perovskite BaTiO3 with 1 Mg for Ti and 2 La for Ba in 8 formula units (lowest arrangement found, stress-free, space group Cm, pseudocubic axes a ≤ b ≤ c) was studied in PBEsol on r2SCAN+rVV10 geometries (remark: not checked against measurements), where its mean Born effective charge of Ba along a equals 2.80 e, its mean Born effective charge of Ba along b equals 2.85 e, its mean Born effective charge of Ba along c equals 2.85 e, its mean Born effective charge of La along a equals 4.44 e, its mean Born effective charge of La along b equals 4.19 e and its mean Born effective charge of La along c equals 4.19 e.